DFT results

Crystal & Symmetry & Case & Method & ⟨d$_{NN}$⟩ [Å] & Slab thickness between the outermost nuclei [Å] & Minimum nearest-neighbour distance [Å] \\
\hline
(100) TiPtPdAu surface & No. 119 & film thickness 5.9 Å & r²SCAN & 2.661 & 4.146 & 2.549 \\